DFT results

AgK<sub>3</sub>O<sub>2</sub> (No. 72) | HSE | calculated direct band gap 3.107 eV